DFT (PBEsol) gives rubidium gold selenide (RbAuSe) in Cmcm a relative permittivity ε$_r$ (electronic contribution, averaged over directions) of 4.895 and a direction-averaged n(0) of 2.212.
AK13 gives MgGa2S2Te2 in C2 a relative permittivity ε$_r$ (electronic contribution, averaged over directions) of 5.408 and a direction-averaged n(0) of 2.325.